Computed values

We ran DFT (PBEsol) on a single manganese adatom on copper (111) subjected to 3% in-plane biaxial compression (remark: the same calculation in r2SCAN+rVV10 missed its lab check on metal adatoms) and found that its adatom adsorption energy E_ads (gas-phase atom as zero, negative if bound) is -2.780 eV.